{"compound": "melt-quenched amorphous Si–N–H (34 at.% Si, 28 at.% N and 38 at.% H, mass density 1.779 g cm⁻³)", "method": "r2SCAN+rVV10", "remark": "a learned potential made the glass; this method failed its lab check; its conductivities tend to be low", "diffuson thermal conductivity (Allen-Feldman) at room temperature [W m-1 K-1]": 0.491, "thermal diffusivity D at room temperature [mm²/s]": 0.316}
{"compound": "melt-quenched amorphous O₀.₅₇₁₄Al₀.₂₈₅₇Mg₀.₁₄₂₉", "system": "oxygen self-interstitial (Oᵢ), site average", "method": "HSE06", "remark": "this method missed its lab check; a learned potential made the glass; only 1 of 6 sites gave a value", "vertical level position in the gap measured from EV, charge change 0 to -1 [eV]": 5.80, "EC − Et, vertical transition 0 → -1 [eV]": -0.73, "vertical level position in the gap measured from EV, charge change -1 to 0 [eV]": -0.02, "EC − Et, vertical transition -1 → 0 [eV]": 5.36}